Simulation summary

According to HSE06 ΔSCF on r2SCAN+rVV10 geometries, a surface Ti atom (bonded to 5 O, and to F of the adsorbate; 0.7 Å below the adsorbate-free surface's top heavy atom; one of 2 alike) beside intact adsorbed ClF3 on bare anatase TiO2(101) (coverage 0.86 per nm²) (remark: its lab check passed, but had no case like this; at best metastable, as a reacted form is lower; less sure for a transition metal in a compound) has a XPS chemical shift of Ti 2p3/2 from the substrate component of -0.03 eV. According to r2SCAN+rVV10 on rescaled rev-vdW-DF2 geometries, Ir substituted for one Ti atom 0.2 Å below the TiN(100) surface (remark: the same calculation in rev-vdW-DF2 missed its lab check on pure metals) has an Ir_Ti defect formation energy with chemical potentials from solid Ir and solid Ti of 5.55 eV and an energy of segregation from the corresponding site 4.2 Å deep to this site (negative if favorable) of -1.52 eV. At the r2SCAN level, P-4m2 Si3Ge with 0.521% of the Si atoms replaced by P (1.9×10²⁰ cm⁻³) (ordered alloy, periodic array of neutral dopants, site beside 4 Si, at the undoped r2SCAN lattice, site symmetry -42m, no spin-orbit coupling) (remark: the same calculation in HSE06 missed its lab check; another form is close in energy, and other methods may prefer it) shows a theoretical change in the gap between the host-like VBM and CBM on doping of -0.005 eV. At the r2SCAN level, a Ga atom (bonded to 4 O; 2.80 Å from the defect) at interstitial H (charge +1; as a hydroxyl; nearest metals Zn at 2.4 Å, Ga at 2.7 Å, Zn at 2.8 Å, Ga at 2.8 Å and Zn at 2.9 Å) in a-InGaZnO4 (low density, 5.53 g/cc) (remark: such values missed their lab check; a learned potential made the glass; the sign means little, as η is near 1) shows a ⁷¹Ga C_Q of 15.3 MHz and a η (EFG) of 0.96. At the PBEsol ΔSCF on r2SCAN+rVV10 geometries level, a C atom (in C5H7O2; bonded to 3 H and C; one of 2 alike) of reacted acetylacetone (enol) (split into C5H7O2 (on In) and H (on O)) on fluorinated bixbyite-type In2O3(111) with 3.4 F atoms/nm² in bridge sites (coverage 0.56 per nm²) (remark: not checked against measurements; other products may be lower) shows a carbon 1s core-level shift relative to C bonded to 3 H and C in acetylacetone vapour, averaged over 2 such atoms of -0.86 eV. According to HSE06, Si at the Al position neighboring an interstitial H atom (Si_Al–H_i) in alpha-Al2O3 (space group R-3c, rhombohedral) (net spin 0 μB at charge +2 and 1 μB at charge +1) (remark: it has rearranged away from the named sites; one charge is never the lowest (negative U); the pair isn't bound at some charges; one vibration describes it poorly; from an extrapolated curve; such barriers missed their lab check, and real ones can be far lower) has a classical electron capture barrier at charge +2 from the configuration coordinate diagram of 0.42 eV and a Marcus electron-capture barrier, q = +2 of 0.23 eV. At the ωB97M-V/C-PCM//B3LYP-D4 level, the aqueous oxidation of the Ge-H bond of GeH3-H by H2SO5 (3 further explicit waters, etchant at 1 mol/L, its parts already together, one-step oxidation) (remark: this method missed its lab check) shows a free energy of the pre-reaction complex with respect to the isolated reactants at 25 °C of 35.3 kJ mol⁻¹ and a Gibbs free energy change from the separated reactants to the product complex at 25 °C of -360.0 kJ mol⁻¹. According to HSE06, B on Si's site with added H near the interface of nitrided SiO2 on the polar faces of 4H-SiC (3.7 Å into the 4H-SiC from interface 1, the Si face, (0001), of 4H-SiC against nitrided SiO2) (remark: one site in one model; this method missed its lab check) has an isotropic 11B hyperfine parameter at the most spin-polarized atom in charge state -1 of 41.8 MHz.